DFT results

An In atom (neighbours O at 2.10, 2.15, 2.21, 2.26 and 2.29 Å; H at 1.85 Å; nearest metal In at 3.07 Å; 1.85 Å from the defect) at interstitial H (charge -1; as H on metal; nearest metals In at 1.8 Å, In at 1.9 Å, In at 2.6 Å, Zn at 3.2 Å and In at 3.6 Å) in amorphous InGaZnO$_{4}$ quenched at 270 K/ps was studied in r²SCAN ΔSCF (remark: not checked against measurements; a learned potential made the glass; usually not the lowest form at this charge; without the cell's charged background, about 0.2 eV higher per unit of positive charge), where its E$_{B}$(In 3d) − ⟨E$_{B}$(In 3d, defect-free film)⟩ equals 0.22 eV.